{"compound": "clean monoclinic ZrO2(-111)", "system": "ordered monolayer of the carboxylic acid C13H23F3O2 (R-COOH → RCOO* + H*, R = 12,12,12-trifluorododecyl, H* on a surface anion), 2.25 molecules per nm², 1 per cell", "method": "rev-vdW-DF2", "remark": "this kind of calculation missed its lab check", "monolayer height, measured from the uncoated surface's highest atom to the molecules' highest atom with H omitted [Å]": 8.9}
{"compound": "monoclinic HfO2", "system": "Nb-vacancy pair (NbHf–VO), in its lowest form at each charge", "method": "HSE06", "remark": "the supercell may bias an open shell's anisotropy; not checked against measurements", "lowest eigenvalue of the elastic dipole tensor in charge state -1, with the Fermi level at the VBM (positive for lattice expansion) [eV]": -2.4, "intermediate principal value of the elastic dipole tensor (positive = expansive) for charge state -1, Fermi level at the VBM [eV]": -1.9, "highest elastic dipole principal value for the defect with charge -1, Fermi level at the top of the valence band (expansion positive) [eV]": 3.1}
{"compound": "MoC", "space_group": "P-6m2", "system": "vacancy-mediated Ta diffusion, on Mo's site, paired with a vacancy of Mo", "method": "r²SCAN", "QTAIM charge of Ta in the ground-state configuration [e]": 1.89, "Ta magnetic moment in the lowest-energy configuration [μB]": 0, "ground-state relaxation volume [Å^3]": 0.0, "shortest Ta-C distance in the lowest-energy state [Å]": 2.19, "shortest Ta-Mo distance in the lowest-energy state [Å]": 2.82}
{"compound": "bare Co(0001) surface", "system": "surface Co atom (bonded to 9 Co, and to C and O of the adsorbate; 0.1 Å above the adsorbate-free surface's top heavy atom) beside the adsorbed product of the step OMe* → H2C=O* + H* (earlier: OMe is adsorbed alone), coverage 1.19 per nm²", "method": "r2SCAN on r2SCAN+rVV10 geometries", "remark": "the product may have lower forms", "ground-state Bader charge of Co [e]": 0.12, "Bader charge on Co in the core-hole state, including the charge of the hole [e]": 0.00, "site-resolved Co spin moment in the electronic ground state [μB]": 1.52, "m_spin at the Co site (core hole present) [μB]": 0.30}
{"compound": "HfZrO4", "space_group": "Pc", "system": "La replacing Zr (LaZr), net spin 1 μB at charge 0 and 0 μB at charge -1", "method": "HSE06", "remark": "the same atoms are lower as another defect", "acceptor ionization energy (0/-) [eV]": 0.75, "(0/-) defect level below the bottom of the conduction band [eV]": 4.87}
{"compound": "wurtzite ZnO", "space_group": "P63mc", "system": "Fe on Zn's site, net spin 5 μB at charge +1 and 4 μB at charge 0", "measured": "ZnO (P63mc): defect level below the conduction band = 0.2 eV (for Fe, donor, Fe on Zn site, E2 level, apparent energy lowered by electric field, DLTS)", "method": "HSE06", "(+/0) defect level above the top of the valence band [eV]": 2.50, "donor ionization energy (+/0) [eV]": 0.04}
{"compound": "Ge", "system": "substitutional Cd impurity (CdGe), at the measured lattice, charge -1, spin 1/2, about Cs symmetry", "method": "r2SCAN on HSE06 geometries", "remark": "probably depends on the cell's size; sensitive to the k-mesh", "spin population summed over all Cd atoms [electrons]": 0.07, "spin population summed over all Ge atoms [electrons]": 0.93}
{"compound": "a-Ga-Zn-O (cation ratio Ga:Zn = 2:1)", "system": "Zn atom (bonded to 4 O; 3.78 Å from the defect) at an O vacancy (charge 0; the missing O was bonded to 3 Ga; nearest metals Ga at 1.5 Å, Ga at 1.9 Å, Ga at 2.2 Å, Ga at 3.1 Å and Zn at 3.4 Å)", "method": "LAK on r2SCAN geometries", "remark": "such values missed their lab check; a learned potential made the glass; includes a lasting rearrangement of the glass", "⁶⁷Zn C_Q [MHz]": 29.1}
{"compound": "a-Ga-Zn-O (cation ratio Ga:Zn = 1:2)", "system": "Zn atom (neighbours O at 1.92, 1.99, 2.06 and 2.27 Å; nearest metal Ga at 2.84 Å; 2.79 Å from the defect) at interstitial H (charge +1; as a hydroxyl; nearest metals Zn at 2.3 Å, Zn at 2.5 Å, Ga at 2.6 Å, Zn at 2.8 Å and Ga at 2.9 Å)", "method": "r²SCAN", "remark": "not checked against measurements; a learned potential made the glass; includes a lasting rearrangement of the glass; without the cell's charged background, about 0.2 eV higher per unit of positive charge; with the core hole its sign may differ", "initial-state zinc 1s core-electron binding energy minus its mean value in the film without defects [eV]": 0.36, "initial-state contribution to the Zn 1s binding energy shift, referenced to the same atom with no defect present [eV]": -0.60}
{"compound": "hydroxyl-covered (0001) face of alpha-Al2O3 with 15.3 bridged OH groups/nm²", "system": "band of the symmetric C-H stretch of CH3 bonded to Si (3 modes per cell) at the reacting site before the step O-SiMe3* + TiCl4 → O-TiCl3* + SiMe3Cl (earlier: SiMe3(NMe2) binds at O-H and loses NMe2 as HNMe2), 1.4 nm² cell", "method": "r2SCAN+rVV10", "remark": "not checked against measurements", "per-cell infrared absorption intensity for light polarized normal to the surface [km/mol]": 2.7}
{"compound": "Ni2Al3", "space_group": "P-3m1", "system": "D513 structure, in shear on (11-20) along [0001], other stresses relaxed", "method": "r²SCAN", "remark": "the indices depend on the axes' setting, which may be turned 180° about c from the usual one", "lowest phonon frequency on a small supercell's q-grid at shear strain γ = 17.5% (zone-center acoustic modes omitted, negative for an unstable mode) [THz]": 3.12}
{"compound": "(0001) face of beta-Si3N4 carrying 6.0 NH2 sites and 6.0 NH sites per nm²", "system": "band of the rock of BH2 bonded to B and N (one mode per cell) at the reacting site after the step N-H* + B2H6 → N-B2H5* + H2, 1.5 nm² cell", "method": "PBEsol", "remark": "such values missed their lab check in r2SCAN+rVV10; the product may have lower forms", "harm. freq. [1/cm]": 900}